First-principles data

Within LDA, alpha-tungsten(VI) oxide (#129) (+0.8% biaxial strain in the (001) plane) is found to have a lowest zone-centre optic mode frequency (negative when imaginary) of -195.0 cm^-1.